DFT results

## Si(110)–SiO2 interface, mean line of the regular Si atoms inside the amorphous SiO2 in a stack
PBEsol ΔSCF on HSE06 geometries results
remark: one small model of the interface; the frozen core made Si's shifts 12% too large in test molecules; includes this model's interface dipole
Si 2p chemical shift from the average binding energy in the bulk-like region of the elemental Si: 3.65 eV